r2SCAN gives one H atom captured by and sitting in an O vacancy of amorphous InGaZnO4 (q = +1, d(H–Zn) = 1.63 Å, d(H–In) = 2.09, 2.44 Å, nearest H···O = 2.63 Å) (remark: a learned potential made the glass; this method's wavenumbers just missed their lab check) an ω_max of H (harmonic) of 1579 cm-1 and a net charge on H by Bader partitioning of -0.48 e.
r2SCAN gives H_i defect in amorphous Ga-Zn oxide, cation ratio Ga:Zn = 1:2 (-1 charge state, H–Zn bond lengths 1.64 Å and 1.70 Å, shortest H···O distance 2.65 Å) (remark: a learned potential made the glass; this method's wavenumbers just missed their lab check) an ω_max of H (harmonic) of 1593 cm-1 and a net charge on H by Bader partitioning of -0.42 e.